First-principles data

## gaseous ZrF(NMe2)2, name: bis(dimethylamido)fluorozirconium
binary-encounter-Bethe (BEB) theory on Hartree-Fock orbitals with an ωB97M-V threshold results
remark: not checked against measurements; Hartree-Fock's electronic state may differ from DFT's
peak value of the total electron ionisation cross-section Q_ion: 20.6 Å²
electron energy at the peak of the ionisation cross section: 78 eV

## SiCl3* dissociation to SiCl2* + Cl* on the CoSi(100) surface exposing both Co and Si
harmonic transition-state theory on rev-vdW-DF2 results
remark: this method missed its lab check on barriers
log10 k_fwd (s⁻¹) at 200 °C: 11.6
log10 k_fwd (s⁻¹) at 300 °C: 11.9
log10 k_fwd (s⁻¹) at 400 °C: 12.0
log10 kb (s⁻¹ per site, unit coverages) at 300 °C: 12.2

## a-In–Ga–Zn–O with cation ratio In:Ga:Zn = 2:2:1, O atom (bonded to 3 Ga at 1.87 to 1.98 Å), defect-free, quenched sample 2
HSE06 on r2SCAN geometries results
remark: such values missed their lab check; a learned potential made the glass
NQCC C_Q for ¹⁷O: 6.33 MHz

## (101) surface of α-cristobalite SiO2 with Si-CH3 groups at a coverage of 4.9 nm⁻², surface Si atom (bonded to 3 O, and to O of the adsorbate; 2.3 Å below the adsorbate-free surface's top heavy atom) beside reacted O2 (turned into CH3O2 (with CH3 from the slab, on Si)), coverage 0.61 per nm²
HSE06 ΔSCF on r2SCAN+rVV10 geometries results
remark: its lab check passed, but had no case like this; other products may be lower
Si 2p3/2 XPS peak position on a binding-energy scale zeroed at the adsorbate-free surface's vacuum level and calibrated with one measured line: 107.64 eV
silicon 2p3/2 core-electron binding energy shift (ΔCEBE) from the same level in the substrate: 0.18 eV

## conversion of adsorbed CH3CH2C(O)CHCHC and adsorbed oxygen into adsorbed CH3CHC(O)CHCHC and adsorbed OH on Rh(211)
harmonic transition-state theory on rev-vdW-DF2 results
remark: this method missed its lab check on barriers
log10 k_fwd (s⁻¹ per site, unit coverages) at 200 °C: 3.7
log10 k_fwd (s⁻¹ per site, unit coverages) at 300 °C: 5.4
log10 k_fwd (s⁻¹ per site, unit coverages) at 400 °C: 6.6
log10 kb (s⁻¹ per site, unit coverages) at 300 °C: 1.8

## silicon monovacancy on the mixed palladium–silicon termination of Fe2P-type Pd2Si(11-21), top atoms shifted to the lowest form found in the cut's own cell
RPBE results
remark: the same calculation in r2SCAN missed its lab check on pure metals' adatoms; may depend on the cell's size; may not be converged with the cell's size; the crystal distorts easily, so it may depend on the cell
migration energy perpendicular to [11-2]: 1.75 eV
Q⊥ (E_f + Em) for diffusion perpendicular to [11-2], stoichiometric crystal at 300 °C: 2.45 eV

## Si(100)-(2×1), with one F on each dimer atom, Al atom (in C2H6Al; bonded to 2 C, and to 2 F of the surface) of reacted AlMe3 (split into C2H6AlF (with F from the slab, on F) and CH3 (on Si)), coverage 0.85 per nm²
r2SCAN ΔSCF on r2SCAN+rVV10 geometries results
remark: not checked against measurements; other products may be lower
Al 2p3/2 XPS binding energy relative to that of Al with 3 C neighbours in trimethylaluminium vapour: 0.36 eV
initial-state part of the Al 2p3/2 shift (relative to Al bonded to 3 C in gaseous AlMe3): 1.60 eV
final-state (screening) part of the Al 2p3/2 shift (relative to Al bonded to 3 C in gaseous AlMe3): -1.24 eV

## the gas-phase ligand exchange TiCl4 + SiH2I2 → TiCl3I + SiH2ClI
PBE0-D3(BJ)//ωB97X-D3(BJ) results
remark: not checked against measurements
activation enthalpy at 298 K relative to the separated reactants on the singlet surface: 88.5 kJ mol⁻¹

## TiO2 (anatase, (101) surface, no adsorbates), ordered monolayer of the phosphonic acid C12H11O3P (R-PO(OH)2 → RPO3H* + H*, R = biphenyl-4-yl, H* on a surface anion)
r2SCAN+rVV10 on rev-vdW-DF2 geometries results
remark: this kind of calculation missed its lab check; at one density or more, not every molecule is bonded to the surface; at one density or more, protons moved, so the layer isn't quite the equation's product
molecular areal density of lowest energy per molecule (candidates 2.58, 3.45 and 5.17): 3.45 molecules/nm²

## amorphous HfO2 with 6.7 OH per nm², reaction HfCl4 → HfCl3* + Cl* at a full inhibitor layer of trimethoxy(propyl)silane (bound by Si(nPr)(OMe)3 + H* → SiC5H13O2* + CH4O; 2.5 per nm²), 1.19 nm² cell
r2SCAN+rVV10 results
remark: not checked against measurements; in the adsorbed product the ligand only bridges to the surface; one patch of a glass that a learned potential made
E(adsorbed products) − E(separated reactants): -1.38 eV

## low-density a-InGaZnO4 model with ρ = 5.53 g·cm⁻³, O atom (bonded to 2 In and 2 Zn at 2.03 to 2.19 Å), defect-free, quenched sample 7
r2SCAN with semicore states results
remark: such values missed their lab check; a learned potential made the glass
NQCC C_Q for ¹⁷O: -3.66 MHz

## gaseous SiMe3(vinyl), name: vinyltrimethylsilane
ωB97M-V//ωB97X-D3(BJ) results
ΔE_relax (cation, neutral geometry → cation geometry): -0.54 eV

## silicon carbide (P63mc, No. 186), In_Si at the C-core 90° Shockley partial in the basal plane, 4H polytype, Burgers vector 1/3⟨1-100⟩, line along ⟨11-20⟩, glide plane (0001), core structure: glide set, with the double-period reconstruction, one defect per 12.3 Å of line
HSE06 on r2SCAN geometries results
remark: not checked against measurements
most stable charge state at the dislocation core with the Fermi level at mid-gap: -1 e
thermodynamically stable defect charge state in bulk, midgap Fermi level: -1 e
0/-1 charge-state transition energy at the dislocation core, referenced to the bulk valence band edge: 0.70 eV
0/-1 charge-state transition energy in the bulk crystal, away from the dislocation, referenced to the bulk valence band edge: 0.37 eV

## N/Ti-terminated TiN(100) with adsorbed CO2
optB88-vdW//rev-vdW-DF2 results
remark: the same calculation in rev-vdW-DF2 missed its lab check on binding energies
harmonic Gibbs free energy of adsorption at 10 Pa and 200 °C: 0.33 eV
harmonic Gibbs free energy of adsorption at 10 Pa and 300 °C: 0.58 eV
harmonic Gibbs free energy of adsorption at 10 Pa and 400 °C: 0.83 eV

## gaseous ScCl2⁺, singlet, cation of: scandium dichloride
ωB97X-D3(BJ) results
Hirshfeld charge on Sc: 1.15 e
per-atom Cl Hirshfeld charge: -0.07 e

## Σ51 (551)[1-10] symmetric tilt grain boundary in bcc Mo
LAK + Landauer transport results
remark: the same calculation in r2SCAN missed its lab check
area-specific resistance: 0.759 fΩ m²
average electron reflection coefficient: 46.1 %
Landauer–Büttiker conductance per unit area: 0.6067 ×10¹⁵ S/m²

## a-In–Ga–Zn–O with cation ratio In:Ga:Zn = 3:1:2, O atom (bonded to 2 In, 1 Ga and 1 Zn; 2.93 Å from the defect) at an O vacancy (charge 0; the missing O was bonded to 1 In, 1 Ga and 2 Zn; nearest metals In at 1.4 Å, Zn at 1.8 Å, Zn at 2.6 Å, Ga at 3.0 Å and Ga at 3.6 Å)
DFT-r2SCAN results
remark: such values missed their lab check; a learned potential made the glass
NQCC C_Q for ¹⁷O: 3.28 MHz
EFG asymmetry parameter η: 0.37

## alpha-silicon nitride (P31c, No. 159), substitutional silver on the silicon site, on the 6c site with 4 N neighbours at a mean 1.74 Å
DFT-r2SCAN results
remark: the spin is unsure
N_unpaired (q = -2): 1
N_unpaired (q = -3): 0.0
Ag local moment for q = -2 (PAW sphere): 0.34 μ_B

## HBr adsorbed on the clean Co(0001) surface, coverage 1.19 per nm², reacted: split into Br (on Co) and H (on Co), 1 Br-H bond opened
rev-vdW-DF2 results
remark: the same calculation in r2SCAN+rVV10 missed its lab check; other products may be lower
adsorption energy of the reacted state relative to the gas-phase molecule (negative if exothermic): -2.29 eV

## amorphous In-Ga-Zn oxide (In:Ga:Zn = 1:2:1), O atom (bonded to 3 Ga; 3.78 Å from the defect) at an O vacancy holding one H (charge -1; as H on metal; the missing O was bonded to 2 In and 1 Ga; nearest metals Ga at 1.6 Å, In at 1.9 Å, In at 2.3 Å, In at 3.2 Å and Zn at 3.3 Å)
DFT-r2SCAN results
remark: such values missed their lab check; a learned potential made the glass; metals trap two of the electrons, and in HSE06 such forms are almost never as stable as charge +1
NQCC C_Q for ¹⁷O: 5.93 MHz
EFG asymmetry parameter η: 0.28

## a-In–Ga–Zn–O with cation ratio In:Ga:Zn = 1:3:6, mean spectrum of 8 random O atoms, defect-free, quenched sample 4, 1 eV broadening, energy scale calibrated to ZnO's measured peak
LAK with a full core hole on r2SCAN geometries results
remark: not checked against measurements; a learned potential made the glass
X-ray absorption cross section at the single peak of the oxygen K edge: 0.91 Mb

## IrAl (Pm-3m), randomly placed Ir vacancies, 6.1 per 100 lattice sites, or 12% of the Ir sites
r2SCAN on PBEsol geometries results
approx. Ir share of PDOS(EF): 92 %
approx. Al share of PDOS(EF): 8 %

## CH3NCH_ad → CH3NC_ad + H_ad on δ-Ni2Si (100) (Ni-terminated, axes b < a < c)
harmonic transition-state theory on RPBE//rev-vdW-DF2 results
log10 k_fwd (s⁻¹) at 200 °C: 2.9
log10 k_fwd (s⁻¹) at 300 °C: 4.8
log10 k_fwd (s⁻¹) at 400 °C: 6.2
log10 kb (s⁻¹ per site, unit coverages) at 300 °C: 5.4

## an extra Zn atom in amorphous SiO2 of low density, charge +2, Fermi level at mid-gap, mean over cells' lowest sites
HSE06 on r2SCAN geometries results
remark: not checked against measurements; the glass is a bond-switching model
solution energy relative to an isolated Zn atom: 1.43 eV

## surface reaction NO(ads) → N(ads) + O(ads) on Si-terminated t-MoSi2(112), t = tetragonal
harmonic transition-state theory on optB88-vdW//rev-vdW-DF2 results
remark: the same calculation in rev-vdW-DF2 missed its lab check on barriers; the surface itself rearranges
log10 k_fwd (s⁻¹) at 200 °C: 12.1
log10 k_fwd (s⁻¹) at 300 °C: 12.3
log10 k_fwd (s⁻¹) at 400 °C: 12.5
log10 kb (s⁻¹ per site, unit coverages) at 300 °C: -11.7

## gas-phase dipolar dissociation e⁻ + CF3CHO → CF3⁻ + HCO⁺ + e⁻, parent molecule: trifluoroacetaldehyde
PBE0-D3(BJ)//ωB97X-D3(BJ) results
remark: not checked against measurements
Eth (thermochemical, 0 K): 10.29 eV

## gaseous NiI⁻, triplet, anion of: nickel monoiodide
B2GP-PLYP-D3(BJ)//ωB97X-D3(BJ) results
remark: the singlet is spin-contaminated, so the true gap is probably about twice this; a ground state's spin is unsure; an electronic state is unsure
Eel(S = 0) − Eel(S = 1): -0.68 eV

## free pair of neutral argon and zirconium atoms, lowest electronic state found, relative to the separate atoms
scalar-relativistic MP2 results
remark: not checked against measurements
E_int at R = 0.35 Å: 3601.7 eV
E_int at R = 0.4 Å: 2550.6 eV
E_int at R = 0.45 Å: 1811.4 eV
E_int at R = 0.5 Å: 1325.1 eV
E_int at R = 0.6 Å: 771.7 eV
E_int at R = 0.7 Å: 483.4 eV

## Cu (Fm-3m), Os on Cu's site at the 1/2⟨110⟩ edge dislocation, Burgers vector 1/2⟨110⟩, line along ⟨112⟩, glide plane (111), one defect per 8.7 Å of line
RPBE on PBEsol geometries results
remark: the same calculation in r2SCAN missed its lab check
segregation energy to the dislocation, sign chosen so that positive means attraction: -0.04 eV

## zincblende SiGe, substitutional rhenium on the silicon site, an ordered alloy, net spin 1 μB at charge 0 and 0 μB at charge -1
DD-r2SCAN results
remark: such barriers missed their lab check, and real ones can be far lower
height of the crossing point above the initial-state minimum in the configuration coordinate diagram, electron capture at q = 0: 1.87 eV
activation barrier for capture of an electron at charge 0, Marcus model: 2.12 eV
Eb (Marcus), hole capture, q = -1: 0.79 eV

## gas-phase ion-pair formation e⁻ + AlMe(AsH3) → Al(AsH3)⁺ + CH3⁻ + e⁻
r2SCAN-D4//ωB97X-D3(BJ) results
remark: not checked against measurements
Eth (thermochemical, 0 K): 8.36 eV

## free pair of neutral sulfur and copper atoms, lowest electronic state found, relative to the separate atoms
scalar-relativistic PBE0 results
remark: not checked against measurements
E_int at R = 0.5 Å: 890.7 eV
E_int at R = 0.6 Å: 504.8 eV
E_int at R = 0.7 Å: 277.8 eV
E_int at R = 0.8 Å: 157.1 eV
E_int at R = 0.9 Å: 92.90 eV
E_int at R = 1 Å: 57.02 eV